elemental silicon, iron–aluminum complex (Fe$_\text{i}$–Al$_\text{Si}$), q = +1, point group Cs
functional: RPBE at r2SCAN's lattice
mean bond length d_Al–Si from the defect Al to its 2 nearest Si atoms (64-atom host supercell, 1×1×1 k-mesh): 2.409 Å